Computed values

r2SCAN+rVV10 predicts that AgMn2InSe4 (space group I-4) has a volume per atom of 26 A^3/atom.